According to r²SCAN, ordered Hf0.25Ti0.75O2 in No. 12 (sheared by +3.6% between the [001] and [010] axes) has a hole mass (harmonic mean over directions) of 2.392 m_e, an energy relative to the unstrained cell of 5.454 meV/atom and a shear stress of 4.433 GPa.

At the GGA-PBEsol level, Lu2YAlO6 in I4/m (remark: doubtful) shows a hole mass (harmonic mean over directions) of 1.245 m_e.

At the GGA-PBEsol level, columbite-type magnesium metaniobate (sheared by +2.25% between the [100] and [010] axes) shows a hole mass (harmonic mean over directions) of 2.059 m_e, an energy relative to the unstrained cell of 1.225 meV/atom and a shear stress of 1.540 GPa.

At the DFT-LDA level, Al2B2O7Sr in No. 155 (at the lattice parameters of BaAl2B2O7) (remark: doubtful) shows a hole mass (harmonic mean over directions) of 4.677 m_e.

At the DFT-LDA level, Ba2ScGaO4F2 in I4/mmm (+1% biaxial strain in the (110) plane, other dimensions held) (remark: doubtful) shows a hole mass (harmonic mean over directions) of 1.104 m_e.

According to GGA-PBEsol, GeO8Si2Sn in No. 5 ((100) biaxial strain, ε = +2.4%) has a hole mass (harmonic mean over directions) of 3.630 m_e.

At the GFN1-xTB (tight binding) level, ordered MoS1.5Se0.5 in No. 156 ([1-100] axis strained uniaxially by +1.2%) (remark: doubtful: it relaxed to a cell whose proportions differ from the given one's by over 8%) shows a hole mass (harmonic mean over directions) of 1.211 m_e, an energy relative to the unstrained cell of 1.083 meV/atom and a uniaxial stress, positive in tension of 1.529 GPa.

At the GFN1-xTB (tight binding) level, WMoS2Se2 in Pm (-3% biaxial strain in the (001) plane) (remark: doubtful: it relaxed to a cell whose proportions differ from the given one's by over 8%) shows a hole mass (harmonic mean over directions) of 1.102 m_e, an energy relative to the unstrained cell of 20.77 meV/atom and a mean in-plane stress, positive in tension of -6.496 GPa.